Computed values

| compound | space group | theory | average volume per atom [Å3/atom] |
|---|---|---|---|
| AuAg₄In | C2/m, No. 12 | PBEsol | 17.4 |